Computed values

Co2Ir3 [Cmmm] / HSE / magnetic moment 0.9 μB/atom
Co16RuFe [C2/m] / r²SCAN / magnetic moment 1.9 μB/atom
epsilon-Co [P4_132], ε_biax = -1.5% in the (110) plane / r²SCAN / magnetic moment 1.8 μB/atom [observed: Co (fcc): saturation moment per atom = 1.75 μB (extrapolated from high-temperature measurements on pure Co, magnetization)]
GaNi3Co4 [I4/mmm], ε_biax = +0.5% in the (001) plane / r²SCAN / magnetic moment 1.1 μB/atom
SnMnF6 [P-1] / GGA-PBEsol / magnetic moment 0.0 μB/atom
Cr5Fe3 [Cmmm] / PBEsol+SOC / magnetic moment 0.7 μB/atom
NiPt6Fe [P4/mmm], ε_biax = +1% in the (001) plane / PBEsol+SOC / magnetic moment 0.6 μB/atom
FeKO3 [Pm-3m], parallel (FM) spin order / HSE / magnetic moment 0.9 μB/atom
Au2Cr [I4/mmm], +2.4% [001] uniaxial strain, lateral dimensions fixed / LDA (VWN) / magnetic moment 0.0 μB/atom
Ir2Ru4Mn3Hf3 [P4/mmm] / HSE / magnetic moment 1.0 μB/atom
Ni2In-type SnMn2, spins antiparallel between neighbouring (11-20) planes / r²SCAN-L / magnetic moment 0.0 μB/atom [observed: SnMn2 (P63/mmc): saturation moment per atom = 0.9 μB]
Pt5Pd4Mn4 [I4/m] / r²SCAN / magnetic moment 1.5 μB/atom